{"compound": "rutile tin dioxide", "system": "Nb_{Sn}–Ga_{Sn}", "method": "HSE06 hybrid DFT", "pair binding energy (p-type limit, E_F = E_v, energy released on pairing) [eV]": -0.13, "pair binding energy (E_F = E_v + E_g/2, energy released on pairing) [eV]": 0.57, "pair binding energy (n-type limit, E_F = E_c, energy released on pairing) [eV]": 0.57, "pair binding energy (neutral pair from neutral constituents, energy released on pairing) [eV]": 2.73}
{"compound": "diamond cubic silicon", "system": "Si_{i}–Pt_{Si}", "method": "r2SCAN meta-GGA", "remark": "Pt_Si–Si_i(+1) has rearranged away from the named sites", "pair binding energy ((Pt_{Si}-Si_{i})⁺ formed from Pt_{Si}⁰ + Si_{i}⁺, energy released on pairing) [eV]": 2.94}